1. Zr2InN MAX phase: DFT (r2SCAN) ΔEf -1.2 eV/atom
2. SrLaO2(O2) (Cm): DFT (r2SCAN) shear modulus 27 GPa, Young's modulus E 71 GPa
3. L21 Ni2VAl: DFT (r2SCAN) average volume per atom 12 Å3/atom
4. Rb4NaNb5O15 (Pm): r2SCANh (remark: without LO-TO splitting) maximum zone-center phonon frequency (no LO-TO splitting) 899 cm-1
5. Pd2 Zn1 (Pnma): DFT (r2SCAN) ΔEf -0.5 eV/atom
6. O6 Sn1 Ti2 (P-31m): r2SCANh average volume per atom 11 Å3/atom
7. C1 K1 N5 O2 (P2_1/c): DFT (r2SCAN) calculated energy band gap 3.1 eV
8. calcite-type ferric borate: r2SCAN+rVV10 net magnetic moment μ 0.0 μ_B/atom
9. Li2BiNi3O8 (P4332): r2SCAN+U average volume per atom 10 Å3/atom
10. Ba1 Nd2 S5 Zn1 (I4/mcm), (112) slab: DFT (r2SCAN) specific surface energy 0.6 J/m²
11. BaZnF4 (barium zinc fluoride) (Cmc2_1): hybrid DFT (HSE06) calculated minimum vertical gap between the valence and conduction bands 7.16 eV, calculated fundamental gap including spin–orbit effects 7.16 eV
12. Ba4Ag3Mn2O4S4 (Ibam): DFT (r2SCAN) bulk modulus 77 GPa